Computed values

At the ωB97X-D3(BJ) level, the exit-channel complex of the gas-phase YCl3 + SiH2I2 → YCl2I + SiH2ClI ligand exchange (singlet) shows an Y–Cl distance (bond broken in the reaction) of 2.92 angstrom, a Mayer bond order (MBO) of the Y–Cl bond cleaved during the reaction of 0.24, a Si–I distance (bond broken in the reaction) of 3.96 angstrom, a Mayer bond order (MBO) of the Si–I bond cleaved during the reaction of 0.03, an Y-I bond distance (bond that forms during the reaction) of 2.80 angstrom and a Mayer bond order of the new Y–I bond made by the reaction of 0.98.
At the ωB97X-D3(BJ) level, the reactant complex of the gas-phase ligand exchange YCl3 + SiH(CH3)3 → YHCl2 + SiCl(CH3)3 (singlet) shows an Y–Cl distance (bond broken in the reaction) of 2.46 angstrom, a Mayer bond order (MBO) of the Y–Cl bond cleaved during the reaction of 0.98, a Si–H distance (bond broken in the reaction) of 1.51 angstrom, a Mayer bond order (MBO) of the Si–H bond cleaved during the reaction of 0.79, an Y-H bond distance (bond that forms during the reaction) of 2.33 angstrom and a Mayer bond order of the new Y–H bond made by the reaction of 0.16.